First-principles data

## tetragonal AgMnOTe in P4/nmm, no. 129
DFT-r2SCAN results
fractional change in magnetic moment per fractional change in volume: 0.22
inverse volume compressibility: 56.5 GPa

## tetragonal V₄Fe₅Al in P4/mmm, no. 123
DFT-r2SCAN results
fractional change in magnetic moment per fractional change in volume: 3.77
inverse volume compressibility: 109 GPa

## monoclinic AgCu₄(AsO₄)₃ in C2/c, no. 15
DFT-r2SCAN results
fractional change in magnetic moment per fractional change in volume: 0.05
inverse volume compressibility: 74.6 GPa

## orthorhombic Cr₂ZrSbO₈ in Cmmm, no. 65
r2SCAN+U results
fractional change in magnetic moment per fractional change in volume: 0.63
inverse volume compressibility: 216 GPa

## tetragonal Ba₈SrIn₄N in I4/m, no. 87
DFT-r2SCAN results
fractional change in magnetic moment per fractional change in volume: 0.85
inverse volume compressibility: 18.7 GPa

## Zr2CoGe2 in C2/m
DFT-r2SCAN results
fractional change in magnetic moment per fractional change in volume: 1.98
inverse volume compressibility: 146 GPa

## thiospinel NiFe₂S₄
DFT-r2SCAN results
fractional change in magnetic moment per fractional change in volume: 2.14
inverse volume compressibility: 109 GPa

## Fe7Si in I4/mmm
DFT-r2SCAN results
fractional change in magnetic moment per fractional change in volume: 0.67
inverse volume compressibility: 179 GPa

## tetragonal Sc₄MnAg₃ in P4/mmm, no. 123
DFT-r2SCAN results
fractional change in magnetic moment per fractional change in volume: 0.57
inverse volume compressibility: 80.1 GPa

## tetragonal Y₃Ag in P4/mmm, no. 123
DFT-r2SCAN results
fractional change in magnetic moment per fractional change in volume: -0.40
inverse volume compressibility: 50.3 GPa

## cubic Mn₃Pd₂₀P₆ in Fm-3m, no. 225
DFT-r2SCAN results
fractional change in magnetic moment per fractional change in volume: 0.14
inverse volume compressibility: 168 GPa

## hexagonal Mn₂IrN in P-6m2, no. 187
DFT-r2SCAN results
fractional change in magnetic moment per fractional change in volume: 1.13
inverse volume compressibility: 186 GPa

## cubic CrRh₃ in Pm-3m, no. 221
DFT-r2SCAN results
fractional change in magnetic moment per fractional change in volume: 1.18
inverse volume compressibility: 241 GPa

## monoclinic FeCoP₄ in P2/m, no. 10
DFT-r2SCAN results
fractional change in magnetic moment per fractional change in volume: 1.85
inverse volume compressibility: 166 GPa

## Ni5CuAl2 in I4/mmm
DFT-r2SCAN results
fractional change in magnetic moment per fractional change in volume: 1.90
inverse volume compressibility: 195 GPa

## tetragonal La₂Co₃As₄ in P-4m2, no. 115
DFT-r2SCAN results
fractional change in magnetic moment per fractional change in volume: 1.27
inverse volume compressibility: 103 GPa

## double perovskite BaPrMn₂O₆
r2SCAN+U results
remark: 4f moments left out
fractional change in magnetic moment per fractional change in volume: 0.48
inverse volume compressibility: 177 GPa

## monoclinic Fe₂P₅O₁₆ in P2/c, no. 13
r2SCAN+U results
fractional change in magnetic moment per fractional change in volume: 0.42
inverse volume compressibility: 35.6 GPa

## ScTi2Ga4 in I4/mmm
DFT-r2SCAN results
fractional change in magnetic moment per fractional change in volume: 1.27
inverse volume compressibility: 107 GPa

## tetragonal Fe₄Rh₂GaSi in P-4m2, no. 115
DFT-r2SCAN results
fractional change in magnetic moment per fractional change in volume: 1.02
inverse volume compressibility: 189 GPa

## tetragonal Sc₆CoRu in I4/mmm, no. 139
DFT-r2SCAN results
fractional change in magnetic moment per fractional change in volume: 0.37
inverse volume compressibility: 72.8 GPa

## orthorhombic Fe₂Rh₂Pt₅ in Fmmm, no. 69
DFT-r2SCAN results
fractional change in magnetic moment per fractional change in volume: 0.69
inverse volume compressibility: 243 GPa

## hexagonal Ti₆FeGe₂ in P-62m, no. 189
DFT-r2SCAN results
fractional change in magnetic moment per fractional change in volume: 5.30
inverse volume compressibility: 139 GPa

## Sc3As2 in Pnma
DFT-r2SCAN results
fractional change in magnetic moment per fractional change in volume: 0.66
inverse volume compressibility: 90.5 GPa